{"formula": "arsenolamprite (As)", "case": "electrons in the conduction band", "xc": "HSE06 with spin–orbit coupling", "(S²σ/τ)_max at T = 300 K subject to abs(S) ≥ 100 μV/K [×10¹⁰ W/(m K² s)]": 3.4, "(S²σ/τ)_max at T = 600 K subject to abs(S) ≥ 100 μV/K [×10¹⁰ W/(m K² s)]": 31}
{"formula": "As2Se2S", "sg": "C2/m", "case": "p-type conduction", "xc": "HSE06 with spin–orbit coupling", "maximum power factor divided by relaxation time at 300 K [×10¹⁰ W/(m K² s)]": 14, "maximum power factor divided by relaxation time at 600 K [×10¹⁰ W/(m K² s)]": 30, "maximum power factor divided by relaxation time at 900 K [×10¹⁰ W/(m K² s)]": 37}
{"formula": "BaCa4Te5", "sg": "C2/m", "case": "p-type conduction", "xc": "HSE06 with spin–orbit coupling", "maximum power factor divided by relaxation time at 300 K [×10¹⁰ W/(m K² s)]": 5.1, "maximum power factor divided by relaxation time at 600 K [×10¹⁰ W/(m K² s)]": 13, "maximum power factor divided by relaxation time at 900 K [×10¹⁰ W/(m K² s)]": 22}
{"formula": "alpha-BaZn2As2", "sg": "Pnma", "case": "electrons in the conduction band", "xc": "HSE06 with spin–orbit coupling", "(S²σ/τ)_max at T = 600 K subject to abs(S) ≥ 100 μV/K [×10¹⁰ W/(m K² s)]": 11, "(S²σ/τ)_max at T = 900 K subject to abs(S) ≥ 100 μV/K [×10¹⁰ W/(m K² s)]": 23}
{"formula": "KScH2As2O8", "sg": "C2/c", "case": "p-type conduction", "xc": "HSE06 with spin–orbit coupling", "remark": "The holes are so heavy that they may hop rather than move in bands, which the calculation assumes", "maximum power factor divided by relaxation time at 300 K [×10¹⁰ W/(m K² s)]": 4.3, "maximum power factor divided by relaxation time at 600 K [×10¹⁰ W/(m K² s)]": 6.4, "maximum power factor divided by relaxation time at 900 K [×10¹⁰ W/(m K² s)]": 7.4}
{"formula": "Ba3CaGe2O8", "sg": "P-3m1", "case": "electrons in the conduction band", "xc": "HSE06 with spin–orbit coupling", "maximum power factor divided by relaxation time at 300 K [×10¹⁰ W/(m K² s)]": 2.6, "maximum power factor divided by relaxation time at 600 K [×10¹⁰ W/(m K² s)]": 7.2, "maximum power factor divided by relaxation time at 900 K [×10¹⁰ W/(m K² s)]": 13}
{"formula": "CsCuS4", "sg": "P212121", "case": "electrons", "xc": "r2SCAN with spin–orbit coupling", "maximum power factor divided by relaxation time at 300 K [×10¹⁰ W/(m K² s)]": 31, "maximum power factor divided by relaxation time at 600 K [×10¹⁰ W/(m K² s)]": 31, "maximum power factor divided by relaxation time at 900 K [×10¹⁰ W/(m K² s)]": 28}
{"formula": "SrGaAlSe4", "sg": "P4/nbm", "case": "electrons", "xc": "r2SCAN with spin–orbit coupling", "(S²σ/τ)_max at T = 300 K subject to abs(S) ≥ 100 μV/K [×10¹⁰ W/(m K² s)]": 2.6, "(S²σ/τ)_max at T = 600 K subject to abs(S) ≥ 100 μV/K [×10¹⁰ W/(m K² s)]": 9.0, "(S²σ/τ)_max at T = 900 K subject to abs(S) ≥ 100 μV/K [×10¹⁰ W/(m K² s)]": 26}
{"formula": "Ga2GeS", "sg": "I-42d", "case": "holes", "xc": "r2SCAN with spin–orbit coupling", "remark": "The undoped crystal's own electrons and holes change the coefficient by 10 μV/K or more up to 10¹⁸ per cm³ at 900 K, and the second set's often at heavier doping and lower temperature too. Those values hang on the gap, and on giving electrons and holes the same relaxation time. r2SCAN usually makes a gap too narrow. HSE06 gives these bands a gap of 1.54 eV", "maximum power factor divided by relaxation time at 300 K [×10¹⁰ W/(m K² s)]": 28, "maximum power factor divided by relaxation time at 600 K [×10¹⁰ W/(m K² s)]": 65, "maximum power factor divided by relaxation time at 900 K [×10¹⁰ W/(m K² s)]": 93}
{"formula": "BaNiC2", "sg": "Amm2", "case": "p-type conduction", "xc": "HSE06 with spin–orbit coupling", "maximum power factor divided by relaxation time at 300 K [×10¹⁰ W/(m K² s)]": 7.4, "maximum power factor divided by relaxation time at 600 K [×10¹⁰ W/(m K² s)]": 25, "maximum power factor divided by relaxation time at 900 K [×10¹⁰ W/(m K² s)]": 47}
{"formula": "C6H12Li2O12S2", "sg": "P-1", "case": "p-type conduction", "xc": "r2SCAN with spin–orbit coupling", "remark": "The holes are so heavy that they may hop rather than move in bands, which the calculation assumes", "maximum power factor divided by relaxation time at 300 K [×10¹⁰ W/(m K² s)]": 5.3, "maximum power factor divided by relaxation time at 600 K [×10¹⁰ W/(m K² s)]": 3.4, "maximum power factor divided by relaxation time at 900 K [×10¹⁰ W/(m K² s)]": 2.4}
{"formula": "Ba2TaO3N", "sg": "Cmcm", "case": "electrons in the conduction band", "xc": "r2SCAN with spin–orbit coupling", "maximum power factor divided by relaxation time at 300 K [×10¹⁰ W/(m K² s)]": 8.8, "maximum power factor divided by relaxation time at 600 K [×10¹⁰ W/(m K² s)]": 17, "maximum power factor divided by relaxation time at 900 K [×10¹⁰ W/(m K² s)]": 24}
{"formula": "SrCuScSeS2", "sg": "Cmcm", "case": "electrons", "xc": "r2SCAN with spin–orbit coupling", "remark": "The undoped crystal's own electrons and holes change the coefficient by 10 μV/K or more up to 10¹⁸ per cm³ at 900 K, and the second set's often at heavier doping and lower temperature too. Those values hang on the gap, and on giving electrons and holes the same relaxation time. r2SCAN usually makes a gap too narrow. HSE06 gives these bands a gap of 1.68 eV", "maximum power factor divided by relaxation time at 300 K [×10¹⁰ W/(m K² s)]": 5.4, "maximum power factor divided by relaxation time at 600 K [×10¹⁰ W/(m K² s)]": 16, "maximum power factor divided by relaxation time at 900 K [×10¹⁰ W/(m K² s)]": 28}
{"formula": "ZnGaPS", "sg": "R3m", "case": "electrons in the conduction band", "xc": "HSE06 with spin–orbit coupling", "(S²σ/τ)_max at T = 300 K subject to abs(S) ≥ 100 μV/K [×10¹⁰ W/(m K² s)]": 9.5, "(S²σ/τ)_max at T = 600 K subject to abs(S) ≥ 100 μV/K [×10¹⁰ W/(m K² s)]": 37}
{"formula": "Zn2PN3", "sg": "Cmc2_1", "case": "p-type conduction", "xc": "r2SCAN with spin–orbit coupling", "(S²σ/τ)_max at T = 300 K subject to abs(S) ≥ 100 μV/K [×10¹⁰ W/(m K² s)]": 21}
{"formula": "TlSe-type InGaSe2", "sg": "I4/mcm", "case": "p-type conduction", "xc": "r2SCAN with spin–orbit coupling", "remark": "The undoped crystal's own electrons and holes change the coefficient by 10 μV/K or more up to 10²⁰ per cm³ at 300 K, up to 10²⁰ at 600 K and up to 10²⁰ at 900 K, and the second set's often at heavier doping and lower temperature too. Those values hang on the overlap, and on giving electrons and holes the same relaxation time. r2SCAN can close a real gap. HSE06 gives these bands a gap of 0.10 eV", "maximum power factor divided by relaxation time at 300 K [×10¹⁰ W/(m K² s)]": 6.0, "maximum power factor divided by relaxation time at 600 K [×10¹⁰ W/(m K² s)]": 13, "maximum power factor divided by relaxation time at 900 K [×10¹⁰ W/(m K² s)]": 20}